Calculated properties

With GLLB-SC, we obtain for rhombohedral COSe (R3m) (under biaxial strain of +1.5% in the (10-10) plane) (remark: doubtful) a CBM effective mass of 3.11 m_0.
Calculations on tetragonal LiCd2InSe4 (I-42m) (under biaxial strain of +3% in the (001) plane) with vdW-DF yield a CBM effective mass of 0.14 m_0.
With LDA, we obtain for cubic LiTiPtGa (F-43m) (in the LiZrPtGa lattice) a CBM effective mass of 0.78 m_0.
Calculations on rhombohedral NiPbCl6 (R-3) with HSE yield a CBM effective mass of 0.73 m_0.
Calculations on kyanite (Al2SiO5) (P-1) (ε_[010] = -1.5%, uniaxial) with r²SCAN yield a CBM effective mass of 0.42 m_0.
Calculations on tetragonal Ga2CS (I-42d) (in the Al2CS lattice) with GGA-PBEsol yield a CBM effective mass of 0.34 m_0.
Calculations on orthorhombic Ag2InF5 (Cmcm) (under biaxial strain of -0.5% in the (010) plane) with GGA-PBEsol yield a CBM effective mass of 0.48 m_0.
With r²SCAN, we obtain for Be2AlGaSi2N6 (P1) a CBM effective mass of 0.38 m_0.
With GGA-PBEsol, we obtain for tetragonal Cs2SCl4Br2 (I4/mmm) a CBM effective mass of 0.52 m_0.
Calculations on KAg2PCl6 (R3) (+3% biaxial strain in the (0001) plane) with GGA-PBEsol yield a CBM effective mass of 1.24 m_0.
With HSE, we obtain for monoclinic Cd2SnSe3S (Cm) a CBM effective mass of 0.20 m_0.
Calculations on orthorhombic MgZn3STe3 (Amm2) (ε_[100] = -2%, uniaxial) with HSE yield a CBM effective mass of 0.16 m_0.
With r²SCAN, we obtain for cubic NaYCo4O8 (F-43m) (under biaxial strain of -3% in the (001) plane) (remark: doubtful) a CBM effective mass of 1.26 m_0.
Calculations on Hg3PI3 (Pm) (on the lattice of Hg3AsI3) with r²SCAN yield a CBM effective mass of 0.11 m_0.
With optB88-vdW, we obtain for tetragonal ZnGaAlS4 (I-4) (P = 2 GPa) (remark: doubtful) a CBM effective mass of 1.37 m_0.
Calculations on tetragonal Zr3TiO8 (I-42m) with mBJ (remark: doubtful) yield a CBM effective mass of 3.14 m_0.
With rVV10, we obtain for Rn (P63/mmc) a CBM effective mass of 0.26 m_0.
Calculations on orthorhombic C6H2Br2N2O (P212121) (P = 2 GPa) with OFR2 yield a CBM effective mass of 3.57 m_0.
Calculations on tetragonal NaAlTiSe4 (I-4) with SCAN yield a CBM effective mass of 0.99 m_0.
Calculations on K2HgSiTe4 (I-42m) with GGA-PBEsol yield a CBM effective mass of 0.29 m_0.
With HSE, we obtain for monoclinic C2H8CdN2O4Te2 (P21/c) (P = 8 GPa) (remark: doubtful) a CBM effective mass of 1.16 m_0.
Calculations on orthorhombic AlGaS2Te (Pmm2) (sheared by +4.5% between the [100] and [001] axes) with r2SCAN+rVV10 (remark: doubtful) yield a CBM effective mass of 0.53 m_0.
Calculations on magnesium aluminum oxide spinel (under biaxial strain of -1.5% in the (110) plane, other dimensions fixed) with GGA-PBEsol yield a CBM effective mass of 0.38 m_0.
Calculations on trigonal Pb2Hg3ZnS6 (P3m1) with GGA-PBEsol yield a CBM effective mass of 0.16 m_0.